DFT results

At the LAK on r2SCAN geometries level, an O atom (bonded to 3 In and 1 Zn; 3.39 Å from the defect) at an O vacancy holding one H (charge +1; as H on metal; the missing O was bonded to 3 In; nearest metals In at 1.9 Å, In at 2.2 Å, In at 2.8 Å, In at 3.3 Å and In at 3.6 Å) in amorphous In-Ga-Zn oxide (In:Ga:Zn = 10:1:1) (remark: such values missed their lab check; a learned potential made the glass) shows a NQCC C_Q for ¹⁷O of 3.33 MHz.